NiRh3Al6 (Amm2) / GGA-PBEsol / density of states within about 0.4 eV of the Fermi level 0.421 states/eV per atom / highest zone-centre vibration of the computed cell 389.9 cm⁻¹
GaIn3N3As (P3m1) / HSE12s / volume 16.8 Å³/atom
MgYPtGe2 (I-4m2) / LDA+U / calculated band gap 0.00 eV
La6SbAs2Te3 (C2/m) / HSE06 / volume 32.4 Å³/atom
MoNi3 (R-3m) / GGA-PBEsol / lowest optical phonon at the zone centre (negative if imaginary) 100.4 cm⁻¹
K2CuIrH6 (P-3m1), -0.5% biaxial strain in the (0001) plane / HSE06 (remark: without LO-TO splitting) / top optical phonon 2009 cm-1
CoCu2Ni (C2/m) / HSE03 (remark: doubtful) / volume 11.8 Å³/atom
LiAuC2 (P-6m2) / GGA-PBEsol / volume 15.8 Å³/atom
YScCu2Te4 (P2/m) / PET-OMat-S (machine-learned potential) / energy of formation -0.83 eV/atom
KLiWO4 (I-4) / GGA-PBEsol (remark: doubtful: two programs disagree under PBEsol) / mean electron mass 2.09 m_e
KGaO2 (P63/mmc) / SevenNet-l3i5 (machine-learned potential) / shear modulus (Hill average) 46.66 GPa / Young's modulus (Hill average) 121.6 GPa / elastic constant C11 181.8 GPa / elastic constant C12 105.0 GPa / elastic constant C13 39.08 GPa / elastic constant C33 201.9 GPa
CaS3 (Aea2) / GAM / calculated smallest direct gap 1.448 eV